Task: estimate the r2SCAN meta-GGA result for W₂AlO₆ (P4₂/mnm, #136).
Answer: net magnetic moment 0.0 μB per atom

Q: What does r2SCAN+rVV10 give for WAsPSe₂ (P3m1, #156)?
A: The net magnetic moment is 0.0 μB per atom.

Q: What does r2SCAN+rVV10 give for RbBa2AgHg2Se2S2F2 (Cm)?
A: The net magnetic moment is 0.0 μB per atom.

Q: What does r2SCAN+rVV10 give for InZn₂Li₄SbS₈ (P2, #3)?
A: The net magnetic moment is 0.0 μB per atom.

Q: What does GGA-PBEsol give for SnZnBa₆O₂ (Pmma, #51)?
A: The net magnetic moment is 0.0 μB per atom.

Q: What does r2SCAN+rVV10 give for ordered CsSbTe₀.₅S₁.₅ (P1̄, #2)?
A: The net magnetic moment is 0.0 μB per atom.

Task: estimate the r2SCAN meta-GGA result for Cu₂SiO₃ (P3̄, #147).
Answer: net magnetic moment 0.0 μB per atom

Q: What does r2SCAN meta-GGA give for LiMn3Nb8O16 (P3m1) (remark: the magnetic order is undecided)?
A: The net magnetic moment is 0.2 μB per atom.

Task: estimate the r2SCAN+rVV10 result for rubidium scandium double tungstate (P2/c, #13).
Answer: net magnetic moment 0.0 μB per atom

Q: What does r2SCAN+rVV10 give for RbB5C (P31)?
A: The net magnetic moment is 0.0 μB per atom.

Q: What does r2SCAN meta-GGA give for Nb₃N₅ (Cmcm, #63)?
A: The net magnetic moment is 0.0 μB per atom.

Task: estimate the r2SCAN+U result for Co₂SeO₃F₂ (Pnma, #62).
Answer: net magnetic moment 0.0 μB per atom

Task: estimate the r2SCAN meta-GGA result for PrNbO4 (C2/c) (remark: 4f moments left out).
Answer: net magnetic moment 0.0 μB per atom

Q: What does r2SCAN+rVV10 give for MgY₂As₂Te (P4/nmm, #129)?
A: The net magnetic moment is 0.0 μB per atom.

Q: What does GGA-PBEsol give for tricopper arsenide (P6₃/mmc, #194)?
A: The net magnetic moment is 0.0 μB per atom.

Q: What does r2SCAN+rVV10 give for AcLi₆Sb₃ (R3̄m, #166)?
A: The net magnetic moment is 0.0 μB per atom.

Task: estimate the r2SCAN meta-GGA result for Ni₃U (P4̄m2, #115) (remark: the magnetic order is undecided).
Answer: net magnetic moment 0.5 μB per atom

Q: What does r2SCAN meta-GGA give for Be₂MnP₂ (P4̄m2, #115)?
A: The net magnetic moment is 0.0 μB per atom.

Task: estimate the r2SCAN meta-GGA result for Gd₅Si₃ (P6₃/mcm, #193).
Answer: net magnetic moment 4.8 μB per atom

Task: estimate the r2SCAN+rVV10 result for ZnNa₂H₂Te (Pnma, #62).
Answer: net magnetic moment 0.0 μB per atom

Task: estimate the r2SCAN meta-GGA result for Ce6Pd16Al7 (I4mm).
Answer: net magnetic moment 0.1 μB per atom

Task: estimate the r2SCAN meta-GGA result for InAu₆Pd (I4/mmm, #139).
Answer: net magnetic moment 0.0 μB per atom

Task: estimate the r2SCANh result for PdBaSe (P2₁3, #198).
Answer: net magnetic moment 0.0 μB per atom

Task: estimate the r2SCAN meta-GGA result for V11O17 (R-3m) (remark: the magnetic order is undecided).
Answer: net magnetic moment 0.6 μB per atom